short-circuited W(110)/Hf₀.₅Zr₀.₅O₂(001)/W(110) capacitor with a polar Pca2_1 film, 8 cation planes thick, ordered alloy, bcc W strained to fit the film, single domain, polarization counted from cubic fluorite, with Ga in place of all the outermost cations and 1/2 O removed for each outermost cation at its top interface, polarized away from the top interface by r2SCAN+rVV10 (remark: not checked against measurements; an interface reacted) → polarisation perpendicular to the film for its central atomic structure at E = 0, relative to Fm-3m fluorite 46.1 μC/cm2, electric flux density D at mid-thickness of the film 43.8 μC/cm2, strain normal to the interface at the film's mid-thickness, taking bulk with the same in-plane lattice as zero 0.1 %
free-standing (111) slab of monoclinic (P21/c) ZrO₂ with 6 cation layers, clean surfaces, 1 Sr substituting for Zr and 1 O vacancy per 49 Å² cell, dopants in the subsurface (second) cation layer by one-shot HSE06 on r2SCAN+rVV10 orbitals and geometries (remark: not checked against measurements; includes a lasting rearrangement of the host; the k-mesh can miss a band edge) → ionization energy of the surface near the dopants 7.33 eV, far-side ionization potential (IP) 7.85 eV, χ (dopant-side surface) 2.08 eV, depth of the conduction band minimum below the vacuum level of the far face 2.60 eV, computed band-gap energy (counting any surface states) 5.25 eV
(2×1)-reconstructed Si(100) surface with each dimer capped by one OH and one H and all OH on the same side of the row, band of the O-H stretch of hydrogen-bonded OH bonded to Si (one mode per cell) at the reacting site before the step O-H* + O-MoO2Cl* → (O)2MoO2* + HCl (earlier: MoO2Cl2 binds at O-H and loses Cl as HCl), 1.2 nm² surface cell by rev-vdW-DF2 → band position (harmonic approximation) 3423 cm-1
corundum (aluminum(III) oxide), Pt_Al, charge -2, spin 1/2, about C1 symmetry, nucleus: O with 3 Al at 1.79 to 1.88 Å and 1 Pt at 2.12 Å, 2.12 Å from the atom with the most spin by DFT-HSE06 (remark: this charge is never the stable one) → ¹⁷O isotropic hyperfine coupling constant -53.8 MHz, electron–nuclear dipolar coupling constant T for ¹⁷O (A∥ = A_iso + 2T) -14.8 MHz, e²qQ/h for ¹⁷O 1.60 MHz, η_EFG 0.06, net spin within the atom's Voronoi cell 0.082 electrons, spin-up minus spin-down s occupation in the atom's PAW sphere 0.006 electrons
amorphous phase of In-Ga-Zn-O with 3:2:1 cation stoichiometry, In atom (with a share of the trapped electrons; neighbours O at 2.11, 2.18 and 2.21 Å; nearest metal In at 2.88 Å; 1.95 Å from the defect) at an O vacancy holding one H (charge -1; as H on metal; the missing O was bonded to 3 In; nearest metals In at 1.9 Å, In at 2.0 Å, In at 2.4 Å, In at 3.0 Å and Ga at 3.5 Å) by LAK on r2SCAN geometries (remark: such values missed their lab check, which had only other elements; a learned potential made the glass; metals trap two of the electrons, and in HSE06 such forms are almost never as stable as charge +1) → ¹¹⁵In C_Q 327 MHz, quadrupolar asymmetry 0.46
VC (vanadium(IV) carbide) in Fm3̄m, migration of the F interstitial, F replacing C at rest, the C atom kicked out, gas reference F₂ at 1 bar, dilute, no compounds formed by r2SCAN + harmonic transition-state theory (remark: not checked against measurements; run without spin, though r2SCAN would give the crystal moments; the small cell strains the saddle, raising its energy; a lower path may have been missed) → log10 P (permeability in atoms/m/s, T = 100 °C) -33.9, log10 P (permeability in atoms/m/s, T = 400 °C) -10.2, log10 P (permeability in atoms/m/s, T = 800 °C) 0.9
Ir (iridium) in Fm3̄m, ledge along [11̄2] on the (110)-oriented surface, obtained from the unreconstructed stepped (5 3 1̄) surface with single-layer steps and 4.4 Å terraces by r2SCAN+rVV10 on rescaled PBEsol geometries (remark: this method missed its lab check) → E_step per period along the step 347 meV, step formation energy β per unit length 73.7 meV/Å
the reaction SiO* → O* + Si* on Si-terminated Mo3Si(110) precovered with 11.8 O per nm², 1.35 nm² cell by rev-vdW-DF2 (remark: the layer has a lower arrangement that the search missed; the barrier may be too high, as the path starts above the reactants' lowest state; the saddle has no imaginary mode on a rigid slab; the surface itself rearranges; the layer rearranges into a higher form than its reference, and a lower one may exist) → O-Si separation at the saddle point for the dissociating bond 2.41 Å, Bader charge on the adsorbate in the transition state (net) -1.36 e, zero-point energy correction to the forward activation energy -0.03 eV
hydrogen-terminated (100) surface of Si₀.₅Ge₀.₅ (2×1 reconstruction, one H per dimer atom), reaction Si-H* + MgCp2 → Si-Mg(C5H5)* + CpH (ligand exchange on a hydrogen-ended surface), 1.22 nm² supercell by transition-state theory on r2SCAN+rVV10 (remark: not checked against measurements; one random arrangement of the alloy) → log10 k_ads→TS (k in s⁻¹) at 100 °C -3.6, log10 k_ads→TS (k in s⁻¹) at 200 °C -0.1, log10 k_ads→TS (k in s⁻¹) at 300 °C 2.2, log10 k_ads→TS (k in s⁻¹) at 400 °C 3.8
amorphous In-Ga-Zn oxide (In:Ga:Zn = 1:2:1), Zn atom (with a share of the trapped electrons; neighbours O at 1.91, 2.16 and 2.23 Å; nearest metal Ga at 2.35 Å; 2.37 Å from the defect) at interstitial H (charge -1; as a hydroxyl; nearest metals Ga at 2.2 Å, Zn at 2.4 Å, Zn at 2.5 Å, Ga at 2.5 Å and Zn at 2.6 Å) by HSE06 ΔSCF on r2SCAN geometries (remark: not checked against measurements; a learned potential made the glass; metals trap two of the electrons, and in HSE06 such forms are almost never as stable as charge +1; includes a lasting rearrangement of the glass; without the cell's charged background, about 0.2 eV higher per unit of positive charge) → Zn 2p BE shift vs. mean Zn BE of the defect-free film -0.43 eV
the aqueous cleavage of the Si-N bond of Si(OH)3-NHSiH3 (a cluster model of silicon nitride) by acid hydrolysis with H3O⁺, 1 further explicit water, etchant at 1 mol/L, associative path by ωB97M-V/SMD//B3LYP-D4 (remark: this method missed its lab check; with so few waters the barrier may be far off; ωB97M-V's Si-N barriers are far below those from measured etch rates) → ΔG‡ component at 25 °C from the electronic energy in vacuum -109.8 kJ mol⁻¹, continuum solvation component of the Gibbs free energy barrier at 25 °C 86.9 kJ mol⁻¹, ΔZPE term of the free-energy barrier ΔG‡ at 25 °C 5.7 kJ mol⁻¹, thermal enthalpy term ΔH‡_therm of the Gibbs energy of activation at 25 °C 0.9 kJ mol⁻¹, entropic contribution (−TΔS‡) to the Gibbs free energy of activation at 25 °C 40.1 kJ mol⁻¹
ordered Hf₀.₅Zr₀.₅O₂ in P1̄, Crᵢ, ordered structure, atoms exchanged with the bulk elements by DFT-HSE06 (remark: a lower state may be missing; a hybrid suits this metal reservoir poorly; not checked against measurements) → formation energy (E_F = E_g/2) 0.65 eV, favoured charge state with the Fermi energy at the middle of the band gap 2 e, formation energy at the VBM for charge state +4 -7.62 eV, formation energy at the VBM for charge state +3 -6.95 eV, formation energy at the VBM for charge state +2 -4.80 eV, formation energy at the VBM for charge state +1 -1.06 eV